DFT results

DFT (r2SCAN) gives a Zn atom (bonded to 5 O; 3.54 Å from the defect) at an O vacancy holding one H (charge +1; as H on metal; the missing O was bonded to 1 In, 2 Ga and 1 Zn; nearest metals Ga at 1.9 Å, Zn at 2.1 Å, In at 2.3 Å, Ga at 2.5 Å and Ga at 2.9 Å) in amorphous InGaZnO$_4$ (a-InGaZnO$_4$) (remark: such values missed their lab check; a learned potential made the glass) a quadrupole coupling C_Q of ⁶⁷Zn of -16.8 MHz and a field-gradient asymmetry η of 0.08.